Computed values

| Compound | Space group | System | Theory | Remark | Electronic DOS in a window of about ±0.4 eV centered on the Fermi energy [states/eV per atom] |
|---|---|---|---|---|---|
| WSiC2 | #156 | As_C (next to 4 Si), at a (0001) biaxial strain of -0.5% (ordered structure's axes), site fraction 1/16 | PBEsol | - | 0.321 |
| Ba3NaN | #194 | O_N, site fraction 1/6 | r2SCAN | doubtful: the average over energy may be far from the value at the Fermi level itself, and can even change the other way | 0.739 |